DFT results

Calculations on a freestanding (010)-oriented Hf0.5Zr0.5O2 thin film 6 cation layers thick, cut from the ferroelectric orthorhombic Pca2_1 phase (polar axis c, Hf and Zr in alternate planes, 2×1 cell, bare, doped with 1 Si for Hf per 53 Å² cell, dopants in the second cation layer) with one-shot HSE06 on r²SCAN+rVV10 orbitals and geometries (remark: not checked against measurements; the k-mesh can miss a band edge) yield an IP (surface near the dopants) of 9.00 eV, an ionization energy at the surface far from the dopants of 8.87 eV, an electron affinity of the surface near the dopants of 3.93 eV, a surface electron affinity on the side of the slab furthest from the dopant atoms of 3.80 eV and a calculated electronic band gap (counting any surface states) of 5.1 eV.

Calculations on a free-standing fluorite (Fm-3m) CeO2(111) slab with 5 cation layers (substitutional NH on O sites, 3 per side per 51 Å² cell) with one-shot HSE06 on r²SCAN+rVV10 orbitals and geometries (remark: this method missed its lab check; sensitive to the arrangement of H; the k-mesh can miss a band edge) yield an ionization energy from the bulk VBM averaged over both surfaces of 6.34 eV.

Calculations on a freestanding (100)-oriented ZrO2 thin film 6 cation layers thick, cut from the ferroelectric orthorhombic Pca2_1 phase (P ∥ c, bare 1×2 surface cell (51 Å²), 1 Hf_Zr in the middle of the film) with r²SCAN+rVV10 (remark: not checked against measurements; the doped film is only metastable; the k-mesh can miss a band edge) yield a mean IE of the two faces of 7.57 eV, an electron affinity E_vac − E_C (avg. of both sides) of 3.57 eV and a calculated electronic band gap (counting any surface states) of 4.0 eV.

Calculations on a freestanding (110)-oriented rutile GeO2 (P42/mnm) film 6 cation layers thick (2×1 in-plane supercell, bare slab, 2 Al replacing Ge plus 1 O vacancy in a 36 Å² cell, dopants in the topmost cation layer) with r²SCAN+rVV10 (remark: not checked against measurements; the k-mesh can miss a band edge) yield an IP (surface near the dopants) of 6.77 eV, an ionization energy at the surface far from the dopants of 7.50 eV, an electron affinity of the surface near the dopants of 5.26 eV, a surface electron affinity on the side of the slab furthest from the dopant atoms of 5.99 eV and a calculated electronic band gap (counting any surface states) of 1.5 eV.

With r²SCAN+rVV10, we obtain for a freestanding anatase (I41/amd) TiO2 (101) slab with 6 cation layers (2×1 cell, bare, doped with 2 N for O and 1 O vacancy per 39 Å² cell, dopants in the middle layers) (remark: not checked against measurements; the k-mesh can miss a band edge) an ionization energy of the surface with the higher vacuum level of 7.23 eV, an ionisation energy on the lower-vacuum-level side of 7.17 eV, an E_EA on the high-vacuum-level side of the film of 4.94 eV, a depth of the conduction band minimum below the lower of the two surface vacuum levels of 4.88 eV and a calculated electronic band gap (counting any surface states) of 2.3 eV.

With r²SCAN+rVV10, we obtain for a free-standing (0001)-cut membrane of corundum-structured Al2O3 (R-3c) comprising 7 cationic layers (indexed on a 4.8 × 4.8 × 13.0 Å cell, 2×2 cell, bare, doped with 2 N for O and 1 O vacancy per 78 Å² cell, dopants in the second cation layer) (remark: not checked against measurements; includes a move of the O vacancy to the surface; the k-mesh can miss a band edge) an IP (surface near the dopants) of 6.24 eV, an ionization energy at the surface far from the dopants of 5.35 eV, an electron affinity of the surface near the dopants of 2.34 eV, a surface electron affinity on the side of the slab furthest from the dopant atoms of 1.45 eV and a calculated electronic band gap (counting any surface states) of 3.9 eV.

Calculations on a free-standing (110) film of 4 cation layers cut from rutile (P42/mnm) GeO2 (2×1 cell, with 2 HF taken up on each face per 36 Å² cell) with one-shot HSE06 on r²SCAN+rVV10 orbitals and geometries (remark: not checked against measurements; sensitive to the arrangement of H; the k-mesh can miss a band edge) yield a mean IE of the two faces of 9.26 eV, an electron affinity E_vac − E_C (avg. of both sides) of 5.08 eV and a calculated electronic band gap (counting any surface states) of 4.2 eV.

Calculations on a substrate-free ZrO2 film 3 cation layers thick, cut parallel to the (-111) plane of the monoclinic P21/c crystal (H2O coverage of 4 per 44 Å² on each side) with r²SCAN+rVV10 (remark: the same calculation in HSE06 missed its lab check; some molecules are loosely bound and turn easily; sensitive to the arrangement of H; the k-mesh can miss a band edge) yield an ionisation energy from the bulk band edge (face with the higher vacuum level) of 5.64 eV.